clean molybdenum (110) versus OH-terminated amorphous SiO$_2$ (4.1 OH/nm²), initial uptake of MoCl5 after the inhibitor aniline (100 Pa; a layer with a one-molecule gap in each cell wherever it stays), precursor partial pressure 10 Pa
functional: transition-state theory on r²SCAN+rVV10 (no better than guessing on published processes)
remark: this method missed its lab check on sticking probabilities; first steps on ideal surfaces, not a film's selectivity; one patch of a glass that a learned potential made; the slab has a lower form; this approach missed its lab check on selectivity; uptake on Mo(110) may be too high; uptake on SiO2 may be too low
log10 uptake rate on Mo(110) minus log10 uptake rate on SiO$_2$ at 250 °C: 1.0
log10 uptake rate on Mo(110) minus log10 uptake rate on SiO$_2$ at 400 °C: 1.8
log10 uptake rate on Mo(110) minus log10 uptake rate on SiO$_2$ at 550 °C: 2.2